DFT results

According to HSE06-D3(BJ)//r2SCAN+rVV10, the ligand transfer F* + HCl → Cl* + HF, which hands Cl to a top Zn atom (originally bonded to 4 F and 1 O) on fluorine-passivated wurtzite ZnO(10-10) with 11.9 fluorine atoms per nm² (1.34 nm² surface cell) (remark: r2SCAN+rVV10 missed its lab check on barriers; includes a rearrangement after desorption; the surface is metastable, as it has a lower form) has an overall activation energy with desorption included, taken as the largest climb from any state to a later one of 0.11 eV.
At the r²SCAN level, substitutional Ir on the In site (Ir_In) in c-In2O3 (ground-state configuration in each charge state) (remark: not checked against measurements) shows a (+2/+1) double donor level above the valence band of 0.67 eV, a d(ET − EV)/dp, +2/+1 level of -13 meV/GPa and a pressure coefficient of the (+2/+1) transition level relative to the conduction band, as depth below the CBM of 47 meV/GPa.
At the r2SCAN+rVV10//rev-vdW-DF2 level, atomic H adsorbed on Mo(110) precovered with 2.3 (Cp) per nm² (1.75 nm² cell) (remark: the same calculation in rev-vdW-DF2 missed its lab check on clean surfaces) shows a ΔEf (vs. H2(g)) of -0.84 eV.
At the r2SCAN + Boltzmann transport with a constant relaxation time level, Ga1 Zr2 (space group I4/mcm, tetragonal) (at the r2SCAN equilibrium geometry) (remark: this method missed its lab check on Hall coefficients for a constant mean free path) shows an ordinary RH at 295 K (H ∥ a, low-field limit, negative if electron-like) of 1.06 ×10⁻¹⁰ m³/C, a weak-field ordinary Hall constant at 295 K for a c-axis field (positive if hole-like) of 4.04 ×10⁻¹⁰ m³/C and a 295 K ordinary Hall coeff. (low field, avg. over directions, − for electrons, + for holes) of 2.05 ×10⁻¹⁰ m³/C.
According to HSE06, oxygen vacancy near the HfO2/GaN(0001) interface (interface 1 between GaN (Ga face, (0001)) and amorphous HfO2, 2.5 Å into the HfO2, 3 Hf nearest neighbours) (remark: one site in one model; this method missed its lab check) has an isotropic 177Hf hyperfine splitting constant of the atom bearing the most spin density, in the +1 charge state of 213.1 MHz.
According to transition-state theory on rev-vdW-DF2//r2SCAN+rVV10 (no better than guessing on published processes), the initial uptake of bis(tert-butylimido)bis(dimethylamido)molybdenum after the inhibitor butanal (100 Pa; a layer with a one-molecule gap in each cell wherever it stays) on bare TiN(100) versus amorphous Al2O3 with 7.2 OH per nm² (precursor partial pressure 10 Pa) (remark: this method missed its lab check on sticking probabilities; first steps on ideal surfaces, not a film's selectivity; one patch of a glass that a learned potential made; the slab has a lower form; this approach missed its lab check on selectivity; uptake on Al2O3 is rough; uptake on TiN(100) is rough) has a log₁₀(r(TiN(100))/r(Al2O3)), T = 150 °C of -33.3.
According to PBEsol + non-self-consistent spin-orbit coupling on rescaled r2SCAN geometries, an unsupported (100) film with a thickness of 0.77 nm, made of Ir (space group Fm-3m, cubic) (4 layers of atoms, upper face decorated with ordered oxygen adatoms (6.7 nm⁻²), J ∥ [011], T = 300 K) (remark: not checked against measurements) has a ballistic Landauer conductance per width of 11.9 G₀/nm, a G_ballistic/A of 1.20 ×10¹⁵ S/m², a specific ballistic conductance (G/A) divided by its bulk value of 0.618, a (σ/τ)/(σ/τ)_bulk at equal constant τ of 0.325 and a ballistic conductance relative to the clean film along the same crystal direction of 0.642.
According to LAK on r2SCAN geometries, a Ga atom (bonded to 4 O; 3.96 Å from the defect) at an O vacancy holding one H (charge +1; as H on metal; the missing O was bonded to 2 Ga and 1 Zn; nearest metals Zn at 2.2 Å, Ga at 2.2 Å, Ga at 2.4 Å, Zn at 2.8 Å and Ga at 3.2 Å) in amorphous InGaZnO4 (remark: such values missed their lab check; a learned potential made the glass) has a NQCC C_Q for Ga-71 of -11.6 MHz.
According to scalar-relativistic r2SCAN, an isolated pair of neutral Sr and Ag atoms (lowest electronic state found, spin-unrestricted) has a N↑ − N↓ at 0.8 Å separation of 1, a N↑ − N↓ at 0.9 Å separation of 1, a N↑ − N↓ at 1 Å separation of 1, a N↑ − N↓ at 1.1 Å separation of 1, a N↑ − N↓ at 1.2 Å separation of 1 and a N↑ − N↓ at 1.3 Å separation of 1.
According to r2SCAN+rVV10, BuNH2 adsorbed on dried amorphous SiO2, with strained, exposed Si and 1.4 free OH per nm² (0.69 intact molecules per nm²) (remark: one small patch, and a learned potential made the glass; the surface is metastable, as it has a lower form) has a surface deformation energy of 1.02 eV, an adsorbate strain energy (distortion/interaction analysis) of 0.09 eV, an E_int between the deformed adsorbate and surface of -3.23 eV and a non-local van der Waals contribution to the adsorption energy of -0.38 eV.
At the RPBE on r2SCAN geometries level, W on Nb's site in NbN (space group P-6m2) (remark: not checked against measurements) shows a W impurity formation energy, referenced to bulk W and bulk Nb of 1.39 eV.
At the r2SCAN+rVV10//rev-vdW-DF2 level, CH2C(C)O* dissociation into CH2CO* and C* on Ru(10-15) (remark: not checked against measurements) shows a ΔEr (each adsorbed species calculated separately) of 0.49 eV.